Relaxed structures from a DFT study of interstitial O near the interface of amorphous Al2O3 on amorphous In3GaZn2O8

They can include metastable forms and reference structures, such as a clean host or a free molecule. Learned potentials proposed many of the starting structures, and made any amorphous part.

A periodic cell (Al52Ga10In30O159Zn20, charge +2), relaxed in r2SCAN:
271
Lattice="11 0 0 0 11 0 0 0 26.1985" pbc="T T T"
O 0.364 10.129 0.198
In 8.283 3.521 0.307
O 7.533 9.463 0.251
In 2.53 3.753 0.604
O 5.57 7.12 0.616
Zn 6.905 0.214 0.831
Zn 3.572 0.369 0.766
O 9.246 5.181 1.009
Ga 5.726 5.232 1.05
In 3.494 7.454 1.095
In 9.403 9.172 1.087
O 5.957 3.186 1.155
O 1.351 7.778 1.188
O 3.843 5.214 1.411
In 0.091 6.088 1.41
Zn 0.041 2.477 1.577
O 9.174 2.284 1.699
O 3.277 9.698 1.716
O 3.286 2.068 1.904
Zn 1.34 9.758 1.947
O 1.037 3.988 2.29
O 9.398 7.526 2.4
O 5.826 0.113 2.457
O 0.84 0.829 2.54
O 8.824 10.597 2.54
Zn 8.438 5.749 2.683
In 5.305 2.137 2.797
O 6.511 5.613 2.771
O 3.963 7.274 3.165
Ga 2.308 1.58 3.436
Zn 4.079 5.188 3.391
Ga 10.305 0.147 3.483
Zn 8.848 2.785 3.502
In 4.284 9.501 3.534
O 0.536 6.536 3.604
O 0.198 9.476 3.599
O 7.153 2.012 3.914
O 9.407 4.545 4.025
Ga 10.156 7.757 4.09
In 7.246 10.719 4.124
O 3.525 0.413 4.242
O 4.677 3.543 4.233
Zn 2.294 7.144 4.224
In 0.607 4.462 4.317
O 6.117 8.95 4.268
In 6.355 6.896 4.541
O 10.05 1.569 4.584
O 2.611 5.316 4.803
O 1.764 2.594 4.883
O 8.494 7.136 4.995
O 2.902 8.75 5.159
Zn 1.132 9.509 5.329
O 8.851 10.204 5.503
In 6.321 2.888 5.62
O 6.808 5.015 5.712
O 6.322 0.556 5.936
O 10.805 8.118 5.872
Zn 4.273 0.536 6
In 3.177 3.885 6.1
In 8.921 5.047 6.066
O 5.072 6.902 6.25
O 0.065 4.846 6.335
In 9.144 1.08 6.413
Zn 1.185 1.593 6.476
O 4.518 2.389 6.631
O 8.154 2.985 6.74
In 8.84 8.431 6.761
O 1.219 10.67 6.819
In 3.812 8.305 7.038
Zn 0.333 6.591 7.061
Zn 5.804 5.488 7.309
O 10.659 1.844 7.552
O 4.255 10.349 7.566
O 2.101 2.89 7.681
O 9.31 6.473 7.677
O 1.713 7.802 7.838
O 7.065 8.795 7.755
In 6.374 10.826 7.936
O 4.135 4.729 8.069
Ga 0.914 9.52 8.194
O 8.315 0.573 8.289
In 3.973 2.559 8.689
In 7.777 2.787 8.837
O 10.147 9.244 8.79
O 5.933 1.744 8.928
O 6.79 4.85 8.892
In 0.386 3.099 9
O 4.246 8.064 9.131
Zn 8.618 5.617 9.324
O 9.467 3.848 9.622
In 6.433 8.144 9.591
Zn 2.228 7.505 9.759
O 1.775 9.693 9.835
In 3.913 10.142 9.833
O 3.207 1.112 9.982
In 4.754 5.212 10.043
In 9.27 10.988 10.014
O 6.038 10.16 10.106
O 8.408 7.365 10.294
Ga 10.127 8.085 10.323
O 10.804 1.366 10.361
O 1.791 3.749 10.388
O 0.468 6.898 10.559
Zn 1.46 0.463 10.679
O 4.614 3.264 10.725
O 7.991 1.597 10.807
Zn 5.985 1.642 10.913
O 3.131 6.327 11.031
O 5.878 6.663 10.981
O 9.865 9.542 11.518
Ga 2.976 2.779 11.559
In 9.547 2.594 11.712
O 7.811 5.117 11.754
In 1.378 5.333 11.832
O 3.782 9.563 12.005
Zn 7.638 7.083 12.115
O 2.083 1.324 12.319
In 4.426 7.501 12.261
O 10.768 4.023 12.405
O 7.997 4.107 12.608
O 5.39 1.191 12.665
O 2.888 4.11 12.849
O 6.269 8.461 12.799
Zn 5.574 10.298 12.78
O 10.087 1.288 13.348
Ga 9.977 9.071 13.323
O 8.752 7.674 13.558
Ga 0.902 1.429 13.687
O 0.658 8.425 13.731
In 2.511 9.486 13.675
O 0.853 5.69 13.965
O 3.411 7.537 14.004
Al 10.926 4.233 14.131
Ga 5.924 2.001 14.202
O 5.73 3.87 14.174
Al 7.546 4.16 14.442
Zn 3.884 4.489 14.358
O 7.719 2.379 14.567
O 1.389 10.952 14.626
In 7.178 8.566 14.701
O 6.347 10.487 14.679
O 0.902 2.911 14.76
O 9.382 4.54 14.937
Al 0.758 7.107 14.923
O 9.434 9.94 14.893
In 9.171 1.057 15.286
O 7.267 5.715 15.355
O 3.112 9.388 15.74
O 5.228 1.582 15.922
O 4.07 5.768 15.889
O 10.228 7.253 15.863
Al 3.658 7.638 15.863
Al 8.973 5.989 15.952
O 5.639 7.696 15.983
O 1.933 6.881 16.189
Al 6.128 0.08 16.317
O 3.002 3.539 16.283
Al 1.872 10.518 16.328
Al 5.772 5.874 16.424
Al 9.804 8.947 16.365
Al 1.222 2.661 16.535
O 10.388 2.078 16.729
Al 2.37 5.203 16.697
O 8.112 8.448 16.687
O 7.811 0.389 16.829
O 2.057 1.159 16.902
Al 4.529 2.876 16.963
O 0.318 9.716 16.968
O 0.627 4.333 17.06
O 5.75 4.179 17.206
O 5.505 9.853 17.419
Al 9.776 3.574 17.48
O 8.88 5.144 17.499
Al 6.545 8.283 17.538
O 8.036 2.878 17.878
O 3.855 7.755 17.871
O 6.624 6.407 17.995
Al 7.265 4.459 18.137
O 2.597 10.263 18.223
Al 7.902 1.219 18.387
O 2.543 5.319 18.449
Al 4.094 9.408 18.369
O 4.199 2.043 18.459
Al 2.53 1.146 18.735
Al 0.84 9.63 18.711
O 1.414 2.594 18.819
Al 2.714 6.974 18.964
Al 1.115 4.391 19.114
O 6.455 0.605 19.206
O 1.327 8.004 19.186
O 10.179 3.507 19.257
O 6.824 8.558 19.283
O 10.151 9.105 19.299
O 9.324 0.885 19.395
O 0.029 5.757 19.504
O 0.798 0.228 19.579
Al 10.879 1.86 19.571
Al 7.212 6.825 19.724
O 7.504 4.76 19.893
Al 10.662 7.453 19.94
Al 5.052 1.554 19.969
Al 9.426 5.055 20.048
O 8.921 6.829 20.079
O 4.523 9.379 20.159
Al 6.367 10.006 20.333
Al 9.462 10.357 20.297
O 3.348 0.891 20.411
O 3.441 6.795 20.552
O 5.892 2.857 20.948
O 1.847 4.322 20.898
O 5.926 6.411 20.89
O 7.96 10.223 21.115
O 0.423 1.923 21.303
Al 6.102 4.66 21.322
Al 4.817 7.784 21.313
O 5.545 0.379 21.427
Al 0.937 0.209 21.495
Al 3.774 10.49 21.512
Al 2.949 5.508 21.638
O 2.059 9.842 21.564
O 9.78 4.676 21.746
O 0.152 7.437 21.655
O 10.404 10.407 21.764
O 6.158 8.793 21.985
Al 1.387 3.106 22.096
O 4.357 4.579 22.203
Al 6.433 1.715 22.273
Al 1.704 8.179 22.418
Al 0.147 5.769 22.588
O 3.623 8.303 22.593
O 8.125 2.167 22.693
Al 7.561 9.522 22.685
O 7.159 4.798 22.824
O 1.921 6.337 22.8
Al 8.716 3.895 22.923
O 2.778 2.399 22.977
O 0.706 4.082 23.333
O 3.951 10.904 23.335
O 0.993 0.433 23.458
Al 4.127 3.407 23.516
O 8.993 8.868 23.495
Al 10.455 9.993 23.462
O 7.029 0.001 23.65
O 5.57 2.38 23.69
Al 2.631 0.88 23.899
O 0.749 8.813 23.886
O 10.102 5.954 23.995
O 5.01 6.421 24.059
Al 8.358 1.25 24.244
Al 6.551 5.73 24.232
Al 4.124 7.874 24.216
Al 5.374 10.753 24.386
Al 9.287 7.379 24.49
O 9.794 0.294 24.585
O 9.288 3.481 24.566
O 7.572 7.072 24.846
O 5.363 9.053 24.836
Al 10.98 4.069 24.922
O 3.989 3.395 25.291
Al 0.482 0.702 25.36
O 2.802 8.033 25.353
O 2.305 0.749 25.582
Al 5.656 2.581 25.604
O 6.563 4.571 25.57
O 7.428 1.758 25.665
Al 1.017 8.446 25.651
O 5.159 0.748 25.844
O 0.373 2.45 25.821
Al 6.545 8.169 25.829
O 10.253 7.833 25.884
O 1.029 5.033 25.993

A periodic cell (Al52Ga10In30O159Zn20, charge +1, net moment 1 μB), relaxed in r2SCAN:
271
Lattice="11 0 0 0 11 0 0 0 26.1985" pbc="T T T"
O 7.531 9.481 0.227
O 0.326 10.068 0.195
In 8.23 3.525 0.386
In 2.536 3.718 0.649
O 5.528 7.154 0.63
Zn 3.612 0.324 0.771
Zn 6.974 0.257 0.811
O 9.224 5.172 1.012
Ga 5.707 5.256 1.047
In 9.392 9.116 1.043
In 3.448 7.434 1.093
O 5.958 3.187 1.156
O 1.304 7.733 1.157
O 3.831 5.198 1.422
In 0.079 6.028 1.405
Zn 0.027 2.391 1.627
O 9.157 2.228 1.69
O 3.261 9.66 1.719
O 3.277 2.02 1.916
Zn 1.327 9.72 1.942
O 1.029 3.928 2.284
O 5.841 0.119 2.399
O 9.417 7.492 2.361
O 8.821 10.543 2.506
O 0.844 0.756 2.563
O 6.516 5.604 2.742
Zn 8.448 5.724 2.709
In 5.301 2.119 2.793
O 3.909 7.238 3.157
Zn 4.053 5.162 3.421
Ga 10.278 0.065 3.494
Ga 2.313 1.517 3.462
Zn 8.831 2.734 3.496
In 4.242 9.434 3.549
O 0.534 6.472 3.589
O 0.2 9.412 3.593
O 7.134 1.971 3.937
O 9.41 4.49 4.021
Ga 10.171 7.713 4.056
In 7.228 10.688 4.08
O 3.567 0.373 4.245
O 4.662 3.511 4.233
O 6.114 8.922 4.194
In 0.602 4.396 4.319
Zn 2.277 7.086 4.269
In 6.355 6.873 4.495
O 10.051 1.525 4.557
O 2.582 5.247 4.824
O 1.746 2.529 4.901
O 8.498 7.083 4.931
O 2.848 8.732 5.157
Zn 1.087 9.484 5.351
O 8.889 10.142 5.404
In 6.296 2.868 5.632
O 6.816 4.981 5.676
O 10.801 8.047 5.854
Zn 4.326 0.458 6.008
O 6.381 0.474 5.975
O 4.923 6.859 6.043
In 3.142 3.815 6.145
In 8.915 4.989 6.057
O 0.067 4.777 6.339
In 9.132 0.998 6.356
Zn 1.117 1.551 6.515
O 4.518 2.307 6.622
O 8.113 2.927 6.745
In 8.839 8.364 6.698
O 1.096 10.626 6.855
In 3.79 8.235 7.017
Zn 0.326 6.528 7.059
Zn 5.715 5.545 7.183
O 10.534 1.907 7.552
O 9.329 6.42 7.65
O 4.267 10.255 7.563
O 2.117 2.768 7.73
O 7.065 8.668 7.658
O 1.702 7.739 7.84
O 4.153 4.631 8.035
In 6.407 10.676 7.959
Ga 0.916 9.448 8.222
O 8.395 0.362 8.269
In 4.043 2.504 8.687
In 8.044 2.452 8.796
O 6.06 1.735 8.941
O 6.614 5.686 8.866
O 10.174 9.136 8.857
In 0.409 3.075 8.991
O 4.251 7.881 9.091
Zn 8.576 5.565 9.265
In 6.481 7.825 9.478
O 9.426 3.817 9.594
Zn 2.224 7.456 9.769
O 1.828 9.656 9.829
In 3.982 10.012 9.83
O 3.357 1.024 9.985
In 4.705 5.307 9.995
O 6.089 9.91 10.015
In 9.365 10.859 10.044
O 10.854 1.321 10.352
O 1.757 3.736 10.434
O 8.457 7.22 10.4
Ga 10.132 7.98 10.386
Zn 1.571 0.477 10.63
O 0.492 6.826 10.585
O 4.628 3.314 10.687
O 8.07 1.443 10.817
Zn 6.028 1.743 10.914
O 3.119 6.33 11.08
O 5.883 6.563 11.209
Ga 3.02 2.827 11.57
O 9.906 9.462 11.561
In 9.561 2.529 11.737
O 7.776 4.17 11.745
In 1.363 5.312 11.877
O 3.789 9.55 12.018
Zn 7.589 7.057 12.174
O 2.131 1.353 12.296
In 4.444 7.489 12.333
O 10.648 4.054 12.452
O 5.439 1.224 12.643
O 7.722 5 12.777
Zn 5.585 10.329 12.761
O 2.894 4.119 12.88
O 6.259 8.525 12.866
O 10.14 1.231 13.336
Ga 9.97 9.04 13.368
O 8.735 7.667 13.616
Ga 0.95 1.44 13.665
In 2.516 9.482 13.683
O 0.661 8.431 13.778
O 0.826 5.691 13.998
O 3.381 7.539 14.041
Ga 5.976 1.989 14.211
Al 10.886 4.244 14.172
O 5.732 3.851 14.268
O 7.797 2.434 14.408
Zn 3.895 4.479 14.392
Al 7.533 4.216 14.486
O 1.436 10.978 14.622
O 0.896 2.917 14.743
In 7.18 8.634 14.727
O 6.372 10.581 14.697
O 9.432 9.955 14.917
O 9.375 4.548 15.045
Al 0.758 7.112 14.959
In 9.189 1.083 15.263
O 7.261 5.731 15.448
O 3.129 9.41 15.76
O 5.272 1.626 15.948
O 4.067 5.793 15.914
O 10.236 7.281 15.911
Al 3.654 7.658 15.887
Al 8.96 6.045 16.016
O 5.636 7.729 16.003
O 1.932 6.903 16.223
O 3.01 3.559 16.278
Al 1.891 10.546 16.331
Al 6.146 0.121 16.352
Al 9.812 8.979 16.398
Al 1.228 2.682 16.521
Al 5.756 5.91 16.468
O 10.393 2.104 16.712
Al 2.371 5.22 16.709
O 8.115 8.473 16.711
O 7.839 0.436 16.823
O 2.067 1.188 16.902
Al 4.54 2.911 16.975
O 0.635 4.358 17.025
O 0.334 9.755 16.967
O 5.732 4.222 17.262
Al 9.787 3.624 17.434
O 5.512 9.882 17.43
O 8.897 5.206 17.574
Al 6.545 8.308 17.556
O 8.041 2.93 17.833
O 3.854 7.776 17.89
O 6.615 6.447 18.025
Al 7.263 4.5 18.155
O 2.605 10.3 18.228
Al 7.916 1.278 18.377
Al 4.092 9.433 18.37
O 4.201 2.077 18.467
O 2.543 5.335 18.461
Al 2.539 1.185 18.739
Al 0.848 9.667 18.711
O 1.424 2.628 18.817
Al 2.703 6.993 18.977
Al 1.109 4.418 19.127
O 6.461 0.662 19.177
O 10.197 3.536 19.211
O 1.329 8.044 19.189
O 6.818 8.594 19.297
O 10.146 9.141 19.274
O 9.328 0.928 19.385
O 0.034 5.803 19.458
O 0.797 0.261 19.574
Al 10.884 1.896 19.563
Al 7.206 6.862 19.749
O 7.498 4.792 19.904
Al 10.658 7.486 19.93
Al 5.065 1.606 19.984
Al 9.428 5.09 19.98
O 8.919 6.863 20.067
O 4.513 9.414 20.158
Al 6.359 10.055 20.322
Al 9.46 10.393 20.279
O 3.341 0.943 20.418
O 3.42 6.82 20.57
O 1.823 4.357 20.922
O 5.916 6.446 20.909
O 5.9 2.892 20.974
O 7.955 10.268 21.092
O 0.422 1.947 21.296
Al 6.114 4.686 21.345
Al 4.805 7.819 21.322
O 5.552 0.425 21.398
Al 0.937 0.235 21.497
Al 3.773 10.54 21.495
O 9.833 4.669 21.648
O 0.134 7.471 21.642
O 2.062 9.867 21.551
Al 2.928 5.542 21.672
O 10.398 10.434 21.748
O 6.139 8.848 21.989
Al 1.355 3.136 22.111
O 4.343 4.612 22.22
Al 6.486 1.734 22.312
Al 1.682 8.197 22.405
Al 0.093 5.791 22.549
O 3.596 8.306 22.6
O 8.151 2.315 22.692
Al 7.533 9.612 22.676
O 7.164 4.881 22.844
O 1.865 6.342 22.828
O 2.746 2.442 23.012
Al 8.803 4.121 22.988
O 3.963 10.944 23.303
O 1.002 0.456 23.441
O 0.625 4.082 23.357
Al 10.414 10.008 23.441
Al 4.118 3.434 23.528
O 8.946 8.91 23.479
O 7.009 0.11 23.588
O 5.565 2.425 23.694
O 9.779 5.898 23.778
Al 2.638 0.892 23.898
O 0.722 8.84 23.866
O 4.957 6.438 24.093
Al 6.507 5.769 24.249
Al 4.097 7.908 24.224
Al 8.508 1.504 24.259
Al 9.193 7.386 24.425
Al 5.388 10.801 24.361
O 9.806 0.331 24.57
O 9.319 3.368 24.607
O 5.334 9.099 24.832
O 7.503 7.12 24.858
Al 0.043 3.854 24.981
O 3.971 3.392 25.308
O 2.767 8.035 25.349
Al 0.511 0.611 25.359
O 2.328 0.623 25.57
Al 5.65 2.585 25.598
O 6.549 4.604 25.581
Al 0.982 8.41 25.623
O 7.43 1.792 25.654
O 5.159 0.771 25.828
O 10.231 7.766 25.789
Al 6.495 8.213 25.843
O 0.442 2.334 25.867
O 0.994 4.956 25.983

A periodic cell (Al52Ga10In30O159Zn20, charge +1, net moment 1 μB), relaxed in r2SCAN:
271
Lattice="11 0 0 0 11 0 0 0 26.1985" pbc="T T T"
O 7.534 9.478 0.241
O 0.329 10.068 0.205
In 8.233 3.525 0.391
In 2.538 3.738 0.641
O 5.537 7.156 0.625
Zn 6.952 0.246 0.818
Zn 3.6 0.331 0.771
O 9.211 5.184 1.019
Ga 5.718 5.264 1.049
In 3.462 7.445 1.099
In 9.394 9.121 1.066
O 5.961 3.193 1.155
O 1.314 7.732 1.167
O 3.838 5.213 1.413
In 0.074 6.034 1.414
Zn 0.036 2.418 1.624
O 9.17 2.239 1.695
O 3.265 9.666 1.726
O 3.282 2.036 1.902
Zn 1.33 9.725 1.951
O 1.03 3.963 2.284
O 5.834 0.109 2.422
O 9.42 7.5 2.39
O 8.831 10.543 2.538
O 0.846 0.778 2.554
Zn 8.435 5.739 2.716
In 5.309 2.121 2.789
O 6.505 5.622 2.762
O 3.942 7.251 3.165
Ga 2.315 1.543 3.446
Zn 4.093 5.179 3.406
Ga 10.294 0.095 3.502
Zn 8.856 2.757 3.504
In 4.279 9.464 3.544
O 0.543 6.5 3.607
O 0.211 9.436 3.607
O 7.152 1.989 3.909
O 9.421 4.521 4.025
Ga 10.173 7.732 4.087
In 7.247 10.704 4.109
O 3.538 0.382 4.243
O 4.676 3.522 4.217
Zn 2.291 7.114 4.247
O 6.132 8.93 4.225
In 0.617 4.427 4.329
O 10.053 1.542 4.572
In 6.363 6.884 4.559
O 2.618 5.289 4.818
O 1.766 2.57 4.876
O 8.509 7.12 4.98
O 2.911 8.721 5.166
Zn 1.141 9.484 5.338
O 8.871 10.187 5.484
In 6.319 2.878 5.608
O 6.819 4.994 5.68
O 6.329 0.521 5.93
O 10.819 8.088 5.875
Zn 4.283 0.516 6.006
In 3.169 3.865 6.133
In 8.924 5.02 6.066
O 0.071 4.813 6.347
O 5.1 6.91 6.261
In 9.147 1.069 6.411
Zn 1.195 1.547 6.478
O 4.531 2.369 6.623
O 8.146 2.968 6.735
In 8.854 8.417 6.751
O 1.273 10.626 6.832
In 3.823 8.282 7.047
Zn 0.337 6.562 7.068
Zn 5.832 5.466 7.306
O 10.653 1.803 7.55
O 4.269 10.326 7.575
O 2.123 2.838 7.688
O 9.316 6.456 7.67
O 1.724 7.768 7.848
O 7.086 8.779 7.754
In 6.382 10.806 7.938
O 4.147 4.7 8.069
Ga 0.933 9.492 8.201
O 8.314 0.547 8.287
In 3.985 2.545 8.691
In 7.785 2.777 8.831
O 10.165 9.225 8.795
O 5.941 1.725 8.932
O 6.818 4.834 8.912
In 0.399 3.067 8.967
O 4.264 8.037 9.141
Zn 8.632 5.602 9.319
O 9.488 3.825 9.626
In 6.444 8.109 9.58
Zn 2.236 7.481 9.766
O 1.794 9.669 9.842
In 3.929 10.123 9.834
O 3.233 1.094 9.998
In 4.774 5.202 10.022
In 9.283 10.977 10
O 6.052 10.123 10.117
O 8.423 7.353 10.299
Ga 10.138 8.074 10.331
O 10.822 1.34 10.363
O 1.782 3.722 10.392
O 0.475 6.886 10.575
Zn 1.482 0.448 10.676
O 4.626 3.26 10.732
O 8.003 1.586 10.808
Zn 5.996 1.652 10.916
O 3.143 6.304 11.032
O 5.901 6.633 11.006
O 9.869 9.535 11.522
Ga 2.984 2.771 11.555
In 9.574 2.588 11.682
O 7.939 5.137 11.812
In 1.38 5.306 11.829
O 3.779 9.551 12.007
Zn 7.633 7.135 12.112
O 2.092 1.313 12.324
In 4.424 7.486 12.259
O 10.746 4.033 12.416
O 7.952 4.088 12.612
O 5.398 1.189 12.668
O 6.249 8.461 12.817
Zn 5.574 10.297 12.764
O 2.883 4.095 12.853
O 10.088 1.287 13.343
Ga 9.978 9.076 13.33
O 8.748 7.691 13.572
Ga 0.903 1.428 13.681
O 0.658 8.429 13.74
In 2.513 9.487 13.675
O 0.851 5.687 13.974
O 3.408 7.538 14.006
Al 10.918 4.234 14.137
Ga 5.919 1.989 14.214
O 5.719 3.858 14.203
Zn 3.873 4.477 14.362
Al 7.531 4.152 14.463
O 7.713 2.376 14.581
O 1.393 10.956 14.629
In 7.17 8.579 14.707
O 6.346 10.5 14.687
O 0.899 2.909 14.755
O 9.373 4.54 14.947
Al 0.756 7.107 14.926
O 9.439 9.947 14.902
In 9.174 1.058 15.281
O 7.258 5.716 15.362
O 3.114 9.39 15.745
O 5.224 1.58 15.938
O 4.061 5.771 15.891
O 10.227 7.256 15.87
Al 3.652 7.639 15.863
Al 8.965 6 15.954
O 5.632 7.699 15.985
O 1.928 6.889 16.194
Al 6.132 0.084 16.329
O 3 3.542 16.284
Al 1.874 10.524 16.33
Al 5.762 5.878 16.426
Al 9.804 8.951 16.372
Al 1.223 2.666 16.528
O 10.389 2.081 16.721
Al 2.364 5.207 16.698
O 8.109 8.447 16.69
O 7.818 0.389 16.833
O 2.058 1.166 16.905
Al 4.526 2.881 16.97
O 0.626 4.338 17.039
O 0.321 9.722 16.968
O 5.743 4.186 17.212
O 5.502 9.852 17.421
Al 9.776 3.584 17.457
O 8.876 5.155 17.504
Al 6.54 8.282 17.541
O 8.033 2.889 17.862
O 3.849 7.754 17.879
O 6.615 6.412 17.995
Al 7.258 4.466 18.137
O 2.598 10.273 18.224
Al 7.9 1.233 18.382
Al 4.087 9.409 18.367
O 4.197 2.061 18.474
O 2.538 5.321 18.452
Al 2.532 1.16 18.741
Al 0.84 9.64 18.711
O 1.416 2.607 18.82
Al 2.705 6.975 18.974
Al 1.105 4.4 19.116
O 6.447 0.624 19.188
O 10.184 3.514 19.226
O 1.326 8.018 19.188
O 6.811 8.561 19.285
O 10.145 9.116 19.286
O 9.322 0.898 19.387
O 0.021 5.777 19.457
O 0.794 0.238 19.574
Al 10.877 1.871 19.566
Al 7.2 6.828 19.729
O 7.495 4.772 19.888
Al 10.653 7.461 19.931
Al 5.058 1.577 19.989
Al 9.423 5.065 20
O 8.913 6.837 20.061
O 4.511 9.388 20.157
Al 6.354 10.023 20.321
Al 9.456 10.368 20.285
O 3.337 0.913 20.418
O 3.418 6.801 20.57
O 1.82 4.342 20.917
O 5.912 6.419 20.896
O 5.898 2.868 20.975
O 7.949 10.241 21.093
O 0.418 1.928 21.298
Al 6.107 4.665 21.342
Al 4.805 7.795 21.321
O 5.545 0.398 21.408
Al 0.933 0.216 21.494
Al 3.769 10.509 21.502
O 0.132 7.448 21.644
O 2.054 9.847 21.555
O 9.824 4.654 21.666
Al 2.924 5.524 21.67
O 10.393 10.42 21.754
O 6.141 8.82 21.989
Al 1.353 3.121 22.107
O 4.34 4.593 22.219
Al 6.482 1.709 22.313
Al 1.677 8.179 22.408
Al 0.094 5.778 22.561
O 3.597 8.3 22.596
O 8.146 2.295 22.697
Al 7.532 9.591 22.68
O 7.16 4.865 22.841
O 1.87 6.329 22.831
O 2.743 2.423 23.009
Al 8.788 4.087 22.989
O 3.955 10.927 23.311
O 0.993 0.436 23.446
O 0.632 4.07 23.355
Al 10.418 10.004 23.45
Al 4.115 3.414 23.524
O 8.95 8.904 23.489
O 7.01 0.096 23.592
O 5.561 2.404 23.696
O 9.802 5.894 23.804
Al 2.628 0.875 23.897
O 0.717 8.821 23.873
O 4.964 6.439 24.08
Al 6.512 5.766 24.244
Al 4.102 7.907 24.223
Al 8.498 1.484 24.267
Al 9.206 7.382 24.439
Al 5.385 10.799 24.364
O 9.804 0.324 24.582
O 9.314 3.36 24.609
O 5.342 9.096 24.831
O 7.511 7.116 24.855
Al 0.036 3.862 24.977
O 3.972 3.389 25.304
Al 0.505 0.614 25.37
O 2.775 8.038 25.353
O 2.322 0.623 25.571
Al 5.65 2.585 25.6
O 6.553 4.604 25.579
Al 0.986 8.407 25.633
O 7.427 1.786 25.663
O 5.159 0.766 25.838
O 10.232 7.767 25.813
Al 6.506 8.212 25.84
O 0.441 2.341 25.865
O 0.986 4.964 25.981
